Relaxed structures from a DFT study of Ru substituting for Ni at the coincidence interface of NiAl(110) with N-terminated wurtzite AlN(000-1)

They can include metastable forms and reference structures, such as a clean host or a free molecule. Learned potentials proposed many of the starting structures, and made any amorphous part.

A slab (Al98N44Ni53Ru, net moment 6.8 μB), relaxed in r2SCAN with the first 38 atoms held:
196
Lattice="0 8.0993 0 -11.4542 0 0 0 0 35.66" pbc="T T F"
N -9.78 0.406 13.835
N -4.585 1.871 13.835
N -7.696 2.583 13.781
N -10.831 3.317 13.76
N -2.509 4.079 13.802
N -5.62 4.825 13.829
N -8.712 5.543 13.826
N -0.382 6.274 13.809
N -3.549 7.023 13.772
N -6.683 7.758 13.758
N -1.451 1.138 13.863
Al -2.155 5.847 14.304
Al -3.206 0.655 14.429
Al -6.334 1.389 14.372
Al -9.443 2.183 14.405
Al -10.458 5.036 14.375
Al -5.301 6.611 14.374
Al -1.115 2.923 14.454
Al -4.247 3.633 14.496
Al -7.349 4.309 14.469
Al -8.4 7.311 14.474
Al -0.059 8.02 14.504
Ni -9.267 3.592 16.743
Ni -6.362 7.704 16.664
Ni -3.523 7.71 16.779
Al -7.821 1.606 16.923
Al -4.938 1.633 16.898
Al -2.098 1.623 16.938
Ni -6.432 3.643 16.889
Ni -0.684 3.629 16.87
Ni -3.584 3.658 16.941
Ni -9.199 7.661 16.92
Al -10.706 1.596 16.952
Al -10.674 5.668 17.004
Al -7.819 5.661 16.959
Al -4.978 5.652 16.973
Al -2.094 5.662 17.019
Ni -0.631 7.693 16.954
N -6.326 1.444 6.546
N -4.243 3.665 6.541
N -10.492 5.133 6.515
N -0.078 8.073 6.5
N -3.202 0.723 6.624
N -9.449 2.194 6.629
N -1.124 2.918 6.631
N -7.366 4.394 6.619
N -2.156 5.873 6.64
N -5.283 6.605 6.552
N -8.406 7.347 6.626
Al -9.85 0.407 6.948
Al -1.402 1.105 6.947
Al -4.621 1.937 6.921
Al -5.57 4.859 6.919
Al -0.35 6.331 6.904
Al -6.606 7.797 6.928
Al -7.655 2.588 6.962
Al -10.818 3.434 6.965
Al -2.547 4.087 6.974
Al -8.801 5.558 6.953
Al -3.589 7.039 6.977
N -9.772 0.399 8.892
N -1.465 1.147 8.892
N -4.56 1.859 8.894
N -7.714 2.622 8.901
N -10.828 3.327 8.91
N -2.482 4.087 8.911
N -5.63 4.804 8.892
N -8.729 5.556 8.896
N -0.418 6.29 8.902
N -3.518 7.028 8.92
N -6.675 7.759 8.903
Al -3.197 0.696 9.441
Al -6.317 1.422 9.38
Al -9.447 2.153 9.433
Al -1.122 2.892 9.439
Al -4.247 3.627 9.395
Al -7.361 4.376 9.435
Al -10.489 5.109 9.389
Al -2.142 5.844 9.442
Al -5.292 6.57 9.381
Al -8.406 7.315 9.431
Al -0.08 8.052 9.394
N -6.322 1.446 11.326
N -9.449 2.172 11.346
N -4.25 3.654 11.337
N -10.48 5.123 11.338
N -5.29 6.594 11.326
N -8.425 7.332 11.349
N -0.082 8.081 11.344
N -3.198 0.718 11.366
N -1.13 2.911 11.353
N -7.366 4.388 11.355
N -2.156 5.86 11.37
Al -6.671 7.783 11.837
Al -9.792 0.419 11.903
Al -1.453 1.159 11.92
Al -4.584 1.901 11.886
Al -7.701 2.623 11.862
Al -10.831 3.359 11.855
Al -2.51 4.093 11.883
Al -5.62 4.838 11.889
Al -8.735 5.573 11.894
Al -0.396 6.315 11.871
Al -3.549 7.051 11.851
Ni -9.239 1.587 18.943
Ni -6.388 1.629 18.946
Al -10.67 3.63 18.891
Al -7.84 3.629 18.89
Al -4.98 3.641 18.932
Al -2.098 3.642 18.926
Al -10.669 7.684 18.942
Al -7.79 7.686 18.893
Al -4.975 7.698 18.854
Al -2.12 7.694 18.912
Ni -3.55 1.632 18.975
Ni -0.672 1.61 18.964
Ni -6.403 5.649 19.005
Ni -9.226 5.662 19
Ni -3.558 5.672 18.975
Ni -0.651 5.666 18.98
Ni -9.251 3.633 20.927
Ni -0.656 3.633 20.928
Ni -6.387 7.688 20.927
Ni -3.543 7.688 20.934
Al -10.68 1.611 20.955
Al -7.82 1.609 20.957
Al -4.969 1.613 20.964
Al -2.104 1.614 20.965
Ni -6.405 3.639 20.969
Ni -3.534 3.644 20.969
Al -10.684 5.66 20.997
Al -7.827 5.663 21
Al -4.965 5.667 20.986
Al -2.091 5.665 20.989
Ni -9.241 7.687 20.977
Ni -0.669 7.691 20.96
Ni -9.252 1.595 22.967
Ni -6.395 1.621 22.97
Ni -3.539 1.621 22.978
Ni -0.658 1.603 22.957
Al -10.678 3.639 22.978
Al -7.842 3.633 22.986
Al -4.975 3.638 22.988
Al -2.074 3.646 22.982
Ni -6.399 5.647 23.008
Ni -9.254 5.67 23.038
Ni -3.539 5.655 22.996
Al -10.68 7.682 22.995
Al -7.808 7.688 23.001
Al -4.973 7.689 22.985
Al -2.107 7.682 22.986
Ni -0.643 5.67 23.057
Al -2.117 1.616 24.948
Al -10.662 1.64 24.975
Al -7.813 1.613 24.994
Al -4.986 1.627 25.011
Ni -9.235 3.639 25.018
Ni -6.437 3.652 25.029
Ni -3.544 3.659 24.978
Ni -0.63 3.654 25.024
Al -7.817 5.676 25.031
Al -4.982 5.676 25.02
Al -2.105 5.682 25.008
Ni -9.248 7.685 25.043
Ni -3.577 7.693 25.024
Ni -0.633 7.681 25.018
Al -10.663 5.632 25.097
Ni -6.393 7.699 25.055
Ni -9.265 1.6 26.937
Ni -3.523 1.611 26.984
Ni -6.42 1.676 27.037
Ru -0.68 1.658 26.96
Al -4.944 3.666 26.979
Al -2.129 3.698 26.972
Ni -6.428 5.677 27.047
Ni -3.558 5.717 27.017
Ni -0.684 5.686 27.037
Al -2.104 7.682 26.992
Al -7.932 3.585 27.145
Ni -10.562 3.72 27.125
Ni -9.166 5.753 27.054
Al -10.639 7.695 27.13
Al -5.034 7.721 27.135
Al -7.814 7.756 27.12
Al -10.7 1.888 28.896
Ni -6.199 3.731 28.902
Ni -3.498 3.688 28.932
Ni -0.832 3.693 28.896
Ni -3.47 7.727 28.932
Ni -0.756 7.71 28.927
Al -4.916 1.66 29.042
Al -10.674 5.516 28.988
Al -7.886 5.435 29.073
Al -4.916 5.72 29.115
Al -2.122 1.644 29.166
Al -2.102 5.715 29.208

A slab (Al98N44Ni53Ru, net moment 6.8 μB), relaxed in r2SCAN with the first 38 atoms held:
196
Lattice="0 8.0993 0 -11.4542 0 0 0 0 35.66" pbc="T T F"
N -9.78 0.406 13.835
N -4.585 1.871 13.835
N -7.696 2.583 13.781
N -10.831 3.317 13.76
N -2.509 4.079 13.802
N -5.62 4.825 13.829
N -8.712 5.543 13.826
N -0.382 6.274 13.809
N -3.549 7.023 13.772
N -6.683 7.758 13.758
N -1.451 1.138 13.863
Al -2.155 5.847 14.304
Al -3.206 0.655 14.429
Al -6.334 1.389 14.372
Al -9.443 2.183 14.405
Al -10.458 5.036 14.375
Al -5.301 6.611 14.374
Al -1.115 2.923 14.454
Al -4.247 3.633 14.496
Al -7.349 4.309 14.469
Al -8.4 7.311 14.474
Al -0.059 8.02 14.504
Ni -9.267 3.592 16.743
Ni -6.362 7.704 16.664
Ni -3.523 7.71 16.779
Al -7.821 1.606 16.923
Al -4.938 1.633 16.898
Al -2.098 1.623 16.938
Ni -6.432 3.643 16.889
Ni -0.684 3.629 16.87
Ni -3.584 3.658 16.941
Ni -9.199 7.661 16.92
Al -10.706 1.596 16.952
Al -10.674 5.668 17.004
Al -7.819 5.661 16.959
Al -4.978 5.652 16.973
Al -2.094 5.662 17.019
Ni -0.631 7.693 16.954
N -6.326 1.444 6.545
N -4.243 3.665 6.54
N -10.492 5.133 6.516
N -0.078 8.073 6.5
N -3.202 0.723 6.624
N -9.449 2.193 6.63
N -1.124 2.918 6.631
N -7.367 4.394 6.618
N -2.157 5.873 6.64
N -5.283 6.605 6.553
N -8.406 7.347 6.626
Al -9.85 0.406 6.948
Al -1.402 1.105 6.947
Al -4.622 1.937 6.92
Al -5.571 4.858 6.919
Al -0.35 6.332 6.905
Al -6.605 7.797 6.928
Al -7.655 2.588 6.961
Al -10.819 3.434 6.965
Al -2.547 4.087 6.973
Al -8.801 5.558 6.953
Al -3.589 7.039 6.977
N -9.772 0.4 8.892
N -1.465 1.147 8.892
N -4.56 1.859 8.894
N -7.714 2.622 8.901
N -10.828 3.327 8.91
N -2.482 4.088 8.911
N -5.63 4.804 8.892
N -8.729 5.556 8.896
N -0.418 6.29 8.902
N -3.518 7.028 8.921
N -6.675 7.758 8.904
Al -3.197 0.696 9.441
Al -6.317 1.422 9.38
Al -9.447 2.153 9.433
Al -1.122 2.893 9.439
Al -4.247 3.627 9.395
Al -7.361 4.376 9.434
Al -10.489 5.109 9.389
Al -2.142 5.844 9.442
Al -5.292 6.57 9.381
Al -8.406 7.314 9.431
Al -0.08 8.052 9.394
N -6.322 1.446 11.326
N -9.449 2.172 11.346
N -4.25 3.654 11.337
N -10.48 5.123 11.338
N -5.29 6.594 11.326
N -8.425 7.333 11.349
N -0.082 8.081 11.344
N -3.198 0.718 11.366
N -1.13 2.911 11.353
N -7.366 4.388 11.355
N -2.156 5.861 11.37
Al -6.671 7.783 11.837
Al -9.792 0.419 11.904
Al -1.453 1.159 11.92
Al -4.585 1.901 11.886
Al -7.701 2.623 11.862
Al -10.831 3.359 11.855
Al -2.51 4.093 11.882
Al -5.62 4.838 11.889
Al -8.735 5.574 11.894
Al -0.396 6.315 11.872
Al -3.549 7.051 11.851
Al -10.669 3.627 18.892
Al -7.841 3.627 18.891
Al -4.982 3.64 18.933
Al -2.097 3.64 18.926
Al -10.668 7.685 18.939
Al -7.79 7.687 18.892
Al -4.978 7.699 18.854
Al -2.121 7.696 18.911
Ni -9.239 1.586 18.953
Ni -6.392 1.629 18.951
Ni -3.55 1.632 18.98
Ni -0.668 1.608 18.977
Ni -6.403 5.649 19.001
Ni -9.223 5.66 18.989
Ni -3.561 5.671 18.97
Ni -0.651 5.665 18.975
Ni -9.248 3.639 20.929
Ni -0.652 3.636 20.937
Ni -6.394 7.691 20.928
Ni -3.549 7.693 20.929
Al -10.674 1.613 20.971
Al -7.829 1.611 20.974
Al -4.972 1.614 20.968
Al -2.099 1.614 20.972
Ni -6.41 3.638 20.974
Ni -3.536 3.642 20.967
Al -10.68 5.661 20.979
Al -7.824 5.663 20.993
Al -4.969 5.667 20.983
Al -2.097 5.666 20.973
Ni -9.238 7.682 20.97
Ni -0.662 7.69 20.958
Ni -9.258 1.605 23.014
Ni -6.396 1.621 22.98
Ni -3.54 1.619 22.978
Ni -0.651 1.606 22.983
Al -10.675 3.638 22.988
Al -7.848 3.633 22.999
Al -4.972 3.637 22.99
Al -2.072 3.64 22.981
Ni -6.405 5.646 23.006
Ni -9.259 5.674 23.005
Ni -3.531 5.654 22.979
Ni -0.649 5.674 22.997
Al -10.677 7.69 22.995
Al -7.815 7.691 23.004
Al -4.974 7.685 22.98
Al -2.107 7.685 22.977
Al -10.69 1.642 25.033
Al -7.815 1.606 25.01
Al -4.979 1.613 25.011
Al -2.11 1.601 24.954
Ni -6.431 3.632 25.031
Ni -3.521 3.632 24.981
Ni -0.631 3.636 25.032
Al -10.687 5.64 25.039
Al -7.821 5.67 25.019
Al -4.961 5.659 24.997
Al -2.103 5.667 24.982
Ni -3.567 7.686 25.014
Ni -0.637 7.687 25.011
Ni -9.242 3.648 25.068
Ni -9.26 7.69 25.057
Ni -6.389 7.69 25.054
Ni -0.743 1.581 26.944
Ni -9.28 1.591 26.957
Ni -6.404 1.635 27.039
Ni -3.51 1.584 26.979
Al -4.925 3.631 26.967
Al -2.094 3.635 26.963
Ni -6.381 5.647 26.99
Ni -3.542 5.68 27.01
Ni -0.693 5.664 26.991
Al -2.104 7.669 26.972
Ni -10.679 3.58 27.133
Ru -9.219 5.653 27.126
Al -10.663 7.7 27.129
Al -7.818 7.748 27.129
Al -5.017 7.691 27.12
Al -7.882 3.517 27.182
Al -10.814 1.757 28.87
Ni -3.483 3.64 28.917
Ni -0.857 3.644 28.906
Ni -6.125 3.679 28.922
Ni -3.464 7.695 28.92
Ni -0.782 7.706 28.917
Al -4.912 1.599 29.036
Al -7.719 5.426 29.038
Al -10.815 5.535 29.007
Al -4.893 5.695 29.126
Al -2.134 1.613 29.175
Al -2.124 5.68 29.194

A slab (Al98N44Ni53Ru, net moment 6.8 μB), relaxed in r2SCAN with the first 38 atoms held:
196
Lattice="0 8.0993 0 -11.4542 0 0 0 0 35.66" pbc="T T F"
N -9.78 0.406 13.835
N -4.585 1.871 13.835
N -7.696 2.583 13.781
N -10.831 3.317 13.76
N -2.509 4.079 13.802
N -5.62 4.825 13.829
N -8.712 5.543 13.826
N -0.382 6.274 13.809
N -3.549 7.023 13.772
N -6.683 7.758 13.758
N -1.451 1.138 13.863
Al -2.155 5.847 14.304
Al -3.206 0.655 14.429
Al -6.334 1.389 14.372
Al -9.443 2.183 14.405
Al -10.458 5.036 14.375
Al -5.301 6.611 14.374
Al -1.115 2.923 14.454
Al -4.247 3.633 14.496
Al -7.349 4.309 14.469
Al -8.4 7.311 14.474
Al -0.059 8.02 14.504
Ni -9.267 3.592 16.743
Ni -6.362 7.704 16.664
Ni -3.523 7.71 16.779
Al -7.821 1.606 16.923
Al -4.938 1.633 16.898
Al -2.098 1.623 16.938
Ni -6.432 3.643 16.889
Ni -0.684 3.629 16.87
Ni -3.584 3.658 16.941
Ni -9.199 7.661 16.92
Al -10.706 1.596 16.952
Al -10.674 5.668 17.004
Al -7.819 5.661 16.959
Al -4.978 5.652 16.973
Al -2.094 5.662 17.019
Ni -0.631 7.693 16.954
N -6.326 1.444 6.546
N -4.242 3.665 6.541
N -10.491 5.133 6.515
N -0.078 8.073 6.501
N -3.202 0.723 6.624
N -9.449 2.194 6.63
N -1.124 2.918 6.631
N -7.366 4.394 6.619
N -2.156 5.873 6.64
N -5.283 6.605 6.552
N -8.406 7.347 6.626
Al -9.85 0.407 6.949
Al -1.402 1.105 6.947
Al -4.621 1.936 6.921
Al -5.57 4.859 6.919
Al -0.35 6.331 6.904
Al -6.605 7.797 6.928
Al -7.655 2.588 6.962
Al -10.818 3.434 6.965
Al -2.547 4.087 6.974
Al -8.801 5.559 6.952
Al -3.589 7.039 6.976
N -9.772 0.4 8.893
N -1.465 1.147 8.892
N -4.56 1.859 8.895
N -7.714 2.622 8.901
N -10.828 3.327 8.91
N -2.482 4.087 8.912
N -5.63 4.804 8.892
N -8.729 5.556 8.896
N -0.418 6.29 8.902
N -3.518 7.028 8.92
N -6.675 7.758 8.903
Al -3.197 0.696 9.441
Al -6.317 1.422 9.38
Al -9.447 2.153 9.433
Al -1.122 2.892 9.439
Al -4.247 3.627 9.395
Al -7.361 4.376 9.434
Al -10.489 5.109 9.389
Al -2.142 5.844 9.442
Al -5.292 6.57 9.38
Al -8.406 7.314 9.431
Al -0.08 8.052 9.394
N -6.322 1.446 11.326
N -9.449 2.172 11.346
N -4.25 3.654 11.337
N -10.48 5.123 11.338
N -5.29 6.594 11.326
N -8.425 7.333 11.349
N -0.082 8.081 11.344
N -3.198 0.718 11.366
N -1.13 2.911 11.353
N -7.366 4.388 11.355
N -2.156 5.861 11.37
Al -6.671 7.783 11.837
Al -9.792 0.419 11.903
Al -1.453 1.159 11.92
Al -4.584 1.901 11.886
Al -7.701 2.623 11.862
Al -10.831 3.36 11.854
Al -2.51 4.093 11.882
Al -5.62 4.838 11.889
Al -8.735 5.573 11.894
Al -0.396 6.315 11.871
Al -3.549 7.051 11.851
Ni -9.24 1.585 18.948
Ni -6.389 1.628 18.95
Al -10.672 3.627 18.893
Al -7.841 3.626 18.889
Al -4.979 3.638 18.931
Al -2.097 3.64 18.927
Al -10.668 7.683 18.941
Al -7.789 7.685 18.892
Al -4.976 7.697 18.853
Al -2.122 7.694 18.91
Ni -3.547 1.631 18.978
Ni -0.672 1.607 18.975
Ni -6.403 5.646 19.004
Ni -9.223 5.659 18.995
Ni -3.56 5.669 18.973
Ni -0.651 5.665 18.975
Ni -9.248 3.631 20.927
Ni -0.658 3.636 20.938
Ni -6.388 7.686 20.928
Ni -3.546 7.689 20.929
Al -10.681 1.611 20.963
Al -7.822 1.607 20.961
Al -4.968 1.611 20.965
Al -2.1 1.614 20.976
Ni -6.404 3.636 20.967
Ni -3.534 3.64 20.972
Al -10.679 5.658 20.984
Al -7.826 5.662 20.998
Al -4.965 5.665 20.985
Al -2.099 5.663 20.979
Ni -9.239 7.684 20.975
Ni -0.668 7.688 20.958
Ni -9.251 1.598 22.977
Ni -6.394 1.624 22.965
Ni -3.545 1.617 22.981
Ni -0.652 1.603 22.986
Al -10.676 3.635 22.984
Al -7.842 3.634 22.985
Al -4.971 3.637 22.99
Al -2.082 3.639 22.993
Ni -6.394 5.649 23.001
Ni -9.26 5.671 23.025
Ni -3.537 5.654 22.995
Ni -0.651 5.667 23.002
Al -10.679 7.685 22.991
Al -7.808 7.687 23.003
Al -4.976 7.686 22.988
Al -2.108 7.684 22.981
Al -10.67 1.646 25.021
Al -7.809 1.604 24.992
Al -4.987 1.613 25.014
Al -2.113 1.612 24.955
Ni -9.221 3.635 25.028
Ni -6.428 3.645 25.02
Ni -3.564 3.642 25.012
Ni -0.633 3.632 25.024
Al -7.822 5.67 25.015
Al -4.978 5.668 25.023
Al -2.097 5.668 24.986
Ni -9.262 7.687 25.036
Ni -3.562 7.691 25.016
Ni -0.628 7.688 25.005
Al -10.676 5.622 25.062
Ni -6.396 7.684 25.077
Ni -0.715 1.628 26.927
Ni -9.249 1.585 26.952
Ni -6.411 1.622 27.027
Ni -3.516 1.6 26.978
Al -4.97 3.657 27.018
Al -2.099 3.655 26.956
Ni -9.207 5.711 27.022
Ni -6.453 5.671 27.033
Ni -3.518 5.701 27
Ni -0.68 5.682 27.004
Al -2.08 7.698 26.963
Al -7.926 3.569 27.145
Ni -10.611 3.651 27.099
Al -10.642 7.697 27.102
Al -7.83 7.732 27.115
Al -5.019 7.691 27.119
Al -10.766 1.8 28.829
Ni -3.451 3.639 28.917
Ni -0.827 3.66 28.871
Ni -3.439 7.682 28.897
Ni -0.739 7.711 28.889
Ru -6.285 3.652 29.033
Al -10.71 5.528 28.955
Al -4.887 1.57 29.07
Al -7.929 5.46 29.054
Al -4.915 5.686 29.098
Al -2.101 1.613 29.152
Al -2.093 5.685 29.168

A slab (Al98N44Ni53Ru, net moment 6.8 μB), relaxed in r2SCAN with the first 38 atoms held:
196
Lattice="0 8.0993 0 -11.4542 0 0 0 0 35.66" pbc="T T F"
N -9.78 0.406 13.835
N -4.585 1.871 13.835
N -7.696 2.583 13.781
N -10.831 3.317 13.76
N -2.509 4.079 13.802
N -5.62 4.825 13.829
N -8.712 5.543 13.826
N -0.382 6.274 13.809
N -3.549 7.023 13.772
N -6.683 7.758 13.758
N -1.451 1.138 13.863
Al -2.155 5.847 14.304
Al -3.206 0.655 14.429
Al -6.334 1.389 14.372
Al -9.443 2.183 14.405
Al -10.458 5.036 14.375
Al -5.301 6.611 14.374
Al -1.115 2.923 14.454
Al -4.247 3.633 14.496
Al -7.349 4.309 14.469
Al -8.4 7.311 14.474
Al -0.059 8.02 14.504
Ni -9.267 3.592 16.743
Ni -6.362 7.704 16.664
Ni -3.523 7.71 16.779
Al -7.821 1.606 16.923
Al -4.938 1.633 16.898
Al -2.098 1.623 16.938
Ni -6.432 3.643 16.889
Ni -0.684 3.629 16.87
Ni -3.584 3.658 16.941
Ni -9.199 7.661 16.92
Al -10.706 1.596 16.952
Al -10.674 5.668 17.004
Al -7.819 5.661 16.959
Al -4.978 5.652 16.973
Al -2.094 5.662 17.019
Ni -0.631 7.693 16.954
N -6.326 1.444 6.547
N -4.243 3.665 6.541
N -10.491 5.133 6.516
N -0.078 8.073 6.501
N -3.202 0.723 6.624
N -9.449 2.194 6.63
N -1.124 2.918 6.631
N -7.366 4.394 6.619
N -2.156 5.873 6.64
N -5.283 6.605 6.552
N -8.406 7.347 6.626
Al -9.85 0.407 6.948
Al -1.402 1.105 6.947
Al -4.621 1.936 6.921
Al -5.57 4.859 6.919
Al -0.35 6.331 6.904
Al -6.606 7.796 6.928
Al -7.655 2.588 6.962
Al -10.818 3.434 6.965
Al -2.547 4.087 6.974
Al -8.801 5.559 6.953
Al -3.589 7.039 6.977
N -9.772 0.4 8.892
N -1.465 1.147 8.892
N -4.56 1.859 8.895
N -7.714 2.622 8.902
N -10.828 3.327 8.91
N -2.482 4.087 8.912
N -5.63 4.804 8.892
N -8.729 5.556 8.896
N -0.418 6.29 8.902
N -3.518 7.028 8.92
N -6.675 7.759 8.904
Al -3.197 0.696 9.441
Al -6.317 1.422 9.38
Al -9.447 2.153 9.433
Al -1.122 2.892 9.439
Al -4.247 3.627 9.395
Al -7.361 4.376 9.434
Al -10.489 5.109 9.389
Al -2.142 5.844 9.442
Al -5.292 6.57 9.381
Al -8.406 7.315 9.431
Al -0.08 8.052 9.394
N -6.322 1.446 11.326
N -9.449 2.172 11.346
N -4.25 3.654 11.337
N -10.48 5.123 11.338
N -5.29 6.594 11.326
N -8.425 7.333 11.349
N -0.082 8.081 11.344
N -3.198 0.718 11.366
N -1.13 2.911 11.353
N -7.366 4.388 11.355
N -2.156 5.861 11.37
Al -6.671 7.782 11.837
Al -9.792 0.419 11.903
Al -1.453 1.159 11.92
Al -4.584 1.901 11.886
Al -7.701 2.623 11.862
Al -10.831 3.359 11.855
Al -2.51 4.093 11.883
Al -5.62 4.838 11.889
Al -8.735 5.573 11.894
Al -0.396 6.315 11.871
Al -3.549 7.052 11.851
Ni -9.241 1.587 18.947
Ni -6.389 1.629 18.948
Al -10.671 3.628 18.892
Al -7.84 3.628 18.891
Al -4.98 3.64 18.932
Al -2.098 3.641 18.926
Al -10.669 7.684 18.941
Al -7.791 7.686 18.894
Al -4.976 7.698 18.852
Al -2.12 7.695 18.909
Ni -3.548 1.632 18.978
Ni -0.671 1.608 18.973
Ni -6.403 5.649 19.003
Ni -9.224 5.661 18.996
Ni -3.56 5.672 18.975
Ni -0.651 5.665 18.975
Ni -9.25 3.632 20.925
Ni -0.659 3.636 20.933
Ni -6.386 7.687 20.925
Ni -3.544 7.69 20.926
Al -10.682 1.611 20.963
Al -7.822 1.608 20.961
Al -4.968 1.613 20.964
Al -2.1 1.614 20.972
Ni -6.402 3.637 20.972
Ni -3.534 3.64 20.973
Al -10.683 5.659 20.986
Al -7.825 5.662 20.999
Al -4.964 5.665 20.986
Al -2.097 5.664 20.98
Ni -9.242 7.685 20.977
Ni -0.669 7.688 20.962
Ni -9.256 1.594 22.975
Ni -6.389 1.619 22.97
Ni -3.539 1.614 22.974
Ni -0.659 1.602 22.985
Al -10.68 3.635 22.978
Al -7.842 3.633 22.982
Al -4.967 3.636 22.997
Al -2.078 3.639 22.99
Ni -6.39 5.644 23.005
Ni -9.265 5.672 23.025
Ni -3.53 5.652 22.996
Ni -0.656 5.67 23.014
Al -10.687 7.684 22.997
Al -7.807 7.685 22.999
Al -4.972 7.685 22.983
Al -2.107 7.683 22.983
Al -10.678 1.642 25.011
Al -7.813 1.604 24.981
Al -4.98 1.62 25.013
Al -2.114 1.611 24.962
Ni -9.232 3.635 25.011
Ni -6.438 3.646 25.023
Ni -3.534 3.644 25.008
Ni -0.628 3.635 25.026
Al -7.818 5.674 25.009
Al -4.974 5.671 25.023
Al -2.098 5.676 25.008
Ni -9.261 7.685 25.03
Ni -3.564 7.692 25.007
Ni -0.645 7.689 25.032
Al -10.679 5.627 25.069
Ni -6.383 7.694 25.066
Ni -9.257 1.582 26.928
Ni -0.707 1.636 26.924
Ni -3.518 1.632 26.979
Ni -6.433 1.665 27.018
Al -4.947 3.658 26.979
Al -2.092 3.667 26.968
Ni -9.185 5.708 27.007
Ni -6.452 5.66 27.032
Ni -3.546 5.691 27.018
Ni -0.671 5.69 27.025
Al -2.105 7.704 27.002
Al -7.941 3.564 27.137
Ni -10.592 3.659 27.104
Al -10.637 7.695 27.101
Al -7.83 7.733 27.101
Al -5.028 7.711 27.131
Al -10.754 1.8 28.826
Ni -6.218 3.726 28.884
Ni -3.495 3.684 28.92
Ni -0.791 3.689 28.858
Ni -0.692 7.739 28.907
Al -10.656 5.557 28.972
Ru -3.479 7.731 29.025
Al -4.937 1.67 29.058
Al -7.914 5.416 29.06
Al -4.94 5.7 29.137
Al -2.074 1.691 29.179
Al -2.06 5.679 29.198
